According to DFT (PBEsol), the band of the Ge-Si stretch of SiH2 bonded to Cl and Ge (one mode per cell) at the reacting site before the step SiH2Cl* → SiH* + HCl(g) (at two bonded surface atoms (Ge-SiH2Cl and Ge-H)) on otherwise H-passivated (110) surface of Si (1.3 nm² per periodic cell) has an average interatomic distance in the bonds that stretch of 2.390 Å. At the rev-vdW-DF2 level, the band of the antisymmetric N-H stretch of weakly hydrogen-bonded NH2 bonded to Si (one mode per cell) at the reacting site after the step N-H* + Hf(NMe2)4 → N-Hf(NMe2)3* + HNMe2 on β-Si3N4(0001) with 6.0 NH2 and 6.0 NH per nm² (1.5 nm² cell) (remark: the product may have lower forms) shows an average interatomic distance in the bonds that stretch of 1.020 Å. At the r2SCAN+rVV10 level, the band of the C-C stretch of CH3 bonded to C (mixed with the rock of CH3 bonded to C; symmetric N-C stretch of CH bonded to two C and N; the 2nd highest in wavenumber of 4 such; one mode per cell) at the reacting site after the step SiH3(NiPr2) → SiH3* + NiPr2* on bare Ru(0001) (1.0 nm² cell) (remark: the product may have lower forms) shows an average interatomic distance in the bonds that stretch of 1.528 Å, a Cartesian spring constant between the bonded atoms along the internuclear axis of 16.3 eV/Å² and an assigned motion's contribution to the vibrational band of 37 %. At the r2SCAN+rVV10 level, the band of the symmetric C-H stretch of CH3 bonded to N (2 modes per cell) at the reacting site before the step O-H* + (O)2Hf(C5H5)(NMe2)* → (O)3Hf(C5H5)* + HNMe2 (earlier: HfCp(NMe2)3 binds at O-H and loses NMe2 as HNMe2, then the grafted group loses NMe2 as HNMe2 to another O-H) on amorphous SiO2 with a surface OH density of 4.1 nm⁻² (1.5 nm² per periodic cell) (remark: one small patch, and a learned potential made the glass) shows an average interatomic distance in the bonds that stretch of 1.099 Å and a Cartesian spring constant between the bonded atoms along the internuclear axis of 28.0 eV/Å². According to rev-vdW-DF2, the band of the Al-O stretch of OH bonded to two Al (the higher in wavenumber of 2 such; one mode per cell) at the reacting site after the step O-SiMe3* + TiCl4 → O-TiCl3* + SiMe3Cl (earlier: SiMe3(NMe2) binds at O-H and loses NMe2 as HNMe2) on hydroxylated (0001) surface of α-Al2O3 at a bridging OH coverage of 15.3 nm⁻² (1.4 nm² per periodic cell) (remark: the product may have lower forms) has an average interatomic distance in the bonds that stretch of 1.810 Å. According to r2SCAN+rVV10, the band of the antisymmetric Mo-C stretch of C bonded to Co, three Mo and O (mixed with the Co-C stretch of C bonded to Co, three Mo and O; the lower in wavenumber of 2 such; one mode per cell) at the reacting site after the step CoCp(CO)2 → Co(C5H5)(CO)* + CO* on uncovered (110) face of molybdenum (1.1 nm² per periodic cell) (remark: the product may have lower forms) has an average interatomic distance in the bonds that stretch of 2.235 Å, a Cartesian spring constant between the bonded atoms along the internuclear axis of 3.9 eV/Å² and an assigned motion's contribution to the vibrational band of 44 %. At the r2SCAN+rVV10 level, the band of the symmetric C-H stretch of CH3 bonded to Al (2 modes per cell) at the reacting site before the step O-H* + O-AlMe2* → (O)2AlMe* + CH4 (earlier: AlMe3 monomer binds at O-H and loses Me as CH4) on amorphous InGaZnO4 with a surface OH density of 6.9 nm⁻² (1.2 nm² per periodic cell) (remark: one small patch, and a learned potential made the glass) shows an average interatomic distance in the bonds that stretch of 1.098 Å. According to rev-vdW-DF2, the band of the Ga-N stretch of NH2 bonded to Ga (2 modes per cell) at the reacting site after the step N-H* + HfCl4 → N-HfCl3* + HCl on GaN(10-10), with one NH2 on each top Ga and one H on each top N (1.0 nm² cell) (remark: the product may have lower forms) has an average interatomic distance in the bonds that stretch of 1.888 Å. According to DFT (PBEsol), the band of the antisymmetric Mo-Cl stretch of Cl bonded to Hf and Mo (mixed with the skeletal bend at Mo bonded to four Cl and two O; one mode per cell) at the reacting site after the step MoCl5 → MoCl4* + Cl* on bare m-HfO2(-111) (1.3 nm² per periodic cell) (remark: the product may have lower forms) has an average interatomic distance in the bonds that stretch of 2.391 Å. At the DFT (PBEsol) level, the band of the N-H stretch of hydrogen-bonded NH bonded to three Ti (2 modes per cell) at the reacting site after the step N-H* + MoO2Cl2 → N-MoO2Cl* + HCl on (111) surface of TiN with every site of the next N layer taken by NH (0.9 nm² per periodic cell) (remark: an idealized termination; the product may have lower forms) shows an average interatomic distance in the bonds that stretch of 1.030 Å. According to rev-vdW-DF2, the band of the symmetric C-H stretch of CH3 bonded to N (6 modes per cell) at the reacting site after the step O-H* + Hf(NMe2)4 → O-Hf(NMe2)3* + HNMe2 on 4H-SiC(0001) surface with each topmost Si atom terminated by one OH group (1.0 nm² per periodic cell) (remark: an idealized termination; the product may have lower forms) has an average interatomic distance in the bonds that stretch of 1.111 Å.